Computed values

When the (111) surface of antifluorite Mg2Ge (space group Fm-3m) (ending in Mg over Ge) is calculated with r2SCAN, the outward displacement of the outermost Mg atoms relative to the slab centre is -0.19 angstrom. We ran r²SCAN+U on the (0 1 0) facet of MnBa2O3 (space group C2/c) (top layer 2 Ba, then 2 O) and found that its outward displacement of the outermost Ba atoms relative to the slab centre is -0.10 angstrom. When the (1 1 0) facet of WRh2O6 (space group P4_2/mnm) (top layer 3 O, then Rh4W2O6) is calculated with r2SCAN, the outward displacement of the outermost O atoms relative to the slab centre is -0.01 angstrom. When the (100) surface of NaAu(CN3S2)2·3H2O (space group P-1) (ending in HO (out of NSHO2) over 2 H (out of N2H2), 2 N (out of N2H2), NSO (out of NSHO2) and N) is calculated with r²SCAN+rVV10, the outward displacement of the outermost O atoms relative to the slab centre is -0.66 angstrom and the outward displacement of the outermost H atoms relative to the slab centre is -0.93 angstrom. We ran r2SCAN on the (1 0 1) facet of Cd8Sr3Ge4 (space group I4/mmm) (top layer a half-occupied layer of Sr, then Cd and Cd) and found that its outward displacement of the outermost Sr atoms relative to the slab centre is -0.39 angstrom. When the (103) surface of LiUN2 (space group I41/amd) (ending in Li over half a plane of N and N) is calculated with r2SCAN, the outward displacement of the outermost Li atoms relative to the slab centre is -0.49 angstrom. We ran r2SCAN on the (0 0 1) facet of W3Sr5O14 (space group Cc) (top layer Sr, then Sr and O) and found that its outward displacement of the outermost Sr atoms relative to the slab centre is -0.58 angstrom. When the (1 0 -1) facet of CoMnP2O8 (space group P2_1/m) (top layer 2 O, then O) is calculated with r²SCAN+U, the outward displacement of the outermost O atoms relative to the slab centre is -0.07 angstrom.